PBEsol predicts that Al incorporated on the Ge sublattice (site 4 of 8) in SnGe8C [Cm] (1 out of 24) has a D(E) averaged from about 0.4 eV below to about 0.4 eV above EF of 0.151 states/eV per atom. MACE-MPA-0 (machine-learned potential) gives spinel cadmium indate [Fd-3m] a modulus of rigidity (Hill average) of 43.63 GPa, an E_Hill of 117.3 GPa, an elastic stiffness constant C11 of 162.1 GPa, an elastic stiffness constant C12 of 107.0 GPa, an elastic stiffness constant C44 of 59.41 GPa and a ν_VRH of 0.344. RS-DDH predicts that S incorporated on the Cl sublattice in Rb2PdF2Cl2 [Cmmm] (1 out of 8) has a computed maximum gap around the Fermi energy of 3.792 eV, a computed energy gap between occupied and unoccupied states of 3.792 eV, a total spin moment per cell of 1 Bohr magnetons and a largest local spin magnetic moment μ_spin of 0.525 Bohr magnetons. PBEsol gives Ru incorporated on the Sn sublattice in cadmium stannate [Pbam] (1 out of 4) a total spin moment per cell of 2.062 Bohr magnetons. r2SCAN gives Pt5Cu7 [Cmmm] a V/N of 13.3 Å³ per atom. LDA predicts that Tl2MnSnTe4 [I-42m] (remark: not the ground state) has a largest local spin magnetic moment μ_spin of 4.649 Bohr magnetons. PBEsol predicts that Y6Pd3In23Sn [P2/m] has a D(E) averaged from about 0.4 eV below to about 0.4 eV above EF of 0.377 states/eV per atom. r2SCAN gives a neutral P antisite on the Bi site in Y3PBi2 [P-3m1] (24-atom supercell) a D(E) averaged from about 0.4 eV below to about 0.4 eV above EF of 0.173 states/eV per atom. PBEsol predicts that Y2Pd2Au [P4/mbm] has an E_f of -0.87 eV per atom. PET-OMat-S (machine-learned potential) predicts that Ag2Pt3Cu3 [R-3m] has a bulk modulus B0 of 159 GPa. r2SCAN gives Ag3SbO4 [P4_122] (remark: doubtful: two programs disagree under PBEsol) an E_f of -0.77 eV per atom. r2SCAN+D3(BJ) gives Mg5Sb [Cmmm] a D(E) averaged from about 0.2 eV below to about 0.2 eV above EF of 0.372 states/eV per atom.